{"compound": "spinel zinc gallate", "system": "+1.5% axial strain in the [110] direction", "method": "SevenNet-0+D3(BJ) (machine-learned potential)", "volume per atom [A^3/atom]": 10.7}
{"compound": "AlPSe₃", "space_group": "C2/m", "method": "PBEsol+D3", "calculated smallest direct gap [eV]": 0.549}
{"compound": "delta′-dititanium nitride", "space_group": "I4₁/amd", "system": "(001)-plane biaxial strain: -1%", "method": "PET-OMat-S (machine-learned potential)", "lowest zone-centre optic mode frequency (negative when imaginary) [1/cm]": 211.7}
{"compound": "intermetallic ZrCu₂Cd", "space_group": "Fm3̄m", "method": "rMS-RPBEl", "density of states within about 0.2 eV of the Fermi energy [states/eV per atom]": 0.358, "average Fermi velocity [10⁵ m/s]": 5.630}
{"compound": "ordered CsSnBr₁.₅ClI₀.₅", "space_group": "Amm2", "method": "SevenNet-l3i5 (machine-learned potential)", "remark": "doubtful", "ΔHf [eV per atom]": -1.34}
{"compound": "LaGaO3", "space_group": "P63/mmc", "method": "GAM", "mean electronic dielectric constant ε∞": 4.361, "long-wavelength index of refraction (isotropic average)": 2.088, "double refraction (ne − no)": -0.013}
{"compound": "potassium barium antimonide (KBaSb)", "space_group": "P6₃/mmc", "method": "DFT-PBEsol", "ΔHf [eV per atom]": -0.69}
{"compound": "CdIn₂GeSbAs₃", "space_group": "Cm", "method": "DFT-HSE06", "calculated band gap Eg [eV]": 0.28}
{"compound": "intermetallic CsRb₂Au₃Bi₂", "space_group": "R3̄m", "method": "PET-OMAD-S+D3(BJ) (machine-learned potential)", "c44 [GPa]": 12.47, "νH": 0.315, "longitudinal wave velocity of the polycrystalline aggregate [km/s]": 2.177, "S-wave velocity of the polycrystalline material [km/s]": 1.132, "elastic Debye temperature θD [K]": 120.7}
{"compound": "double perovskite Sr2AlTaO6", "space_group": "Fm-3m", "system": "at 2.5 GPa", "method": "DFT-HSE06", "unit-cell parameter a [Å]": 7.751, "density [g/cc]": 6.835, "average nearest-neighbour interatomic distance [Å]": 2.078, "min. Sr–1NN distance [Å]": 2.741, "distance from strontium to the furthest atom in its first coordination sphere [Å]": 2.741, "dilatation ΔV/V [%]": -1.284, "expt.": "Sr2AlTaO6 (double perovskite, Fm-3m) at ambient pressure: a = 7.791 Å"}
{"compound": "ordered Sc₀.₅Al₀.₅N", "space_group": "R3̄m", "system": "(0001)-plane biaxial strain: +2%", "method": "PBEsol on HSE06 bands+SOC", "remark": "doubtful", "p-type carrier mobility at room temperature (orientational average) [cm2/V·s]": 323.8, "average hole drift mobility in the plane of strain at room temperature [cm2/V·s]": 201.1, "out-of-plane hole mobility at room temperature (normal to the strain plane) [cm2/V·s]": 569.3}
{"compound": "In6SbAs5", "space_group": "Cm", "method": "DFT-PBEsol", "volume per atom [A^3/atom]": 29.6}
{"compound": "ScSbSe₃", "space_group": "P2₁/m", "system": "+2% axial strain in the [100] direction", "method": "r2SCAN+D3(BJ)", "lowest zone-centre optic mode frequency (negative when imaginary) [1/cm]": 52.06}
{"compound": "SbTlF₆", "space_group": "R3̄", "method": "DFT-HSE06", "volume per atom [A^3/atom]": 26.2}
{"compound": "BaLuO₆I", "space_group": "P312", "system": "(0001)-plane biaxial strain: +3%", "method": "BLYP", "E_strained − E_unstrained [meV atom⁻¹]": 17.18, "average of the two in-plane principal stresses (tension taken as positive) [GPa]": 5.069}
{"compound": "chromium monogermanide (CrGe)", "space_group": "P2₁3", "system": "(001)-plane biaxial strain: +1%", "method": "rev-vdW-DF2", "calculated band gap Eg [eV]": 0.00}